Simulation summary

When a Zn atom (bonded to 4 O at 1.90 to 2.10 Å) in InGaZnO4 (amorphous) (defect-free quenched configuration #3) is calculated with r²SCAN with semicore states (remark: such values missed their lab check; a learned potential made the glass), the C_Q (e²qQ/h) of ⁶⁷Zn is -21.6 MHz.